Calculated properties

Compound, System, Method, Remark, Peak cross-section of the O K-edge absorption (1st of 3 peaks) [Mb], Peak cross-section of the O K-edge absorption (2nd of 3 peaks) [Mb], Peak cross-section of the O K-edge absorption (3rd of 3 peaks) [Mb]
amorphous indium gallium zinc oxide with an atomic ratio of In:Ga:Zn = 2:1:3, "O atom (of a hydroxyl; neighbours In at 2.16 Å (which has 6 O), In at 2.20 Å (6 O), In at 2.36 Å (6 O); H at 0.975 Å; 0.98 Å from the defect) at interstitial H (charge +1; as a hydroxyl; nearest metals In at 2.5 Å, Zn at 2.6 Å, In at 2.6 Å, Zn at 2.7 Å and Zn at 2.8 Å), spectral broadening 1 eV, measured ZnO peak used as the energy calibration standard", r²SCAN with half a core hole, not checked against measurements; a learned potential made the glass, 0.90, 0.97, 1.11